First-principles data

Task: estimate the LDA + Landauer transport result for the Mn-doped (20-21)[1-210] symmetric tilt grain boundary in hcp Ru (solute in place of Ru, solute density per area 4.18 nm⁻²) (remark: the same calculation in r2SCAN missed its lab check on pure metals' clean boundaries; what a magnetic solute adds depends strongly on the functional; may not be converged).
Answer: spin-up channel area-specific resistance 1.16 fΩ m² and spin-down RA product 1.16 fΩ m²

Task: estimate the PBEsol + Landauer transport result for the fcc Rh(111) / about 10 Å of melt-quenched Ti2ON / fcc Rh(111) junction (the lowest in energy of 3 small samples, listed from the bottom up, close-packed rows parallel, the two leads aligned) (remark: the same calculation in r2SCAN missed its lab check on sharp joins of pure metals; a learned potential made the glass; its magnetic state is unsure).
Answer: spin-up channel area-specific resistance 9.54 fΩ m² and spin-down RA product 9.54 fΩ m²

Task: estimate the r²SCAN + Landauer transport result for Mn solute at the Σ9 (221)[1-10] STGB in fcc Rh (solute in place of Rh, solute density per area 4.62 nm⁻²) (remark: this method missed its lab check on pure metals' clean boundaries; what a magnetic solute adds depends strongly on the functional; may not be converged).
Answer: spin-up channel area-specific resistance 1.03 fΩ m² and spin-down RA product 1.32 fΩ m²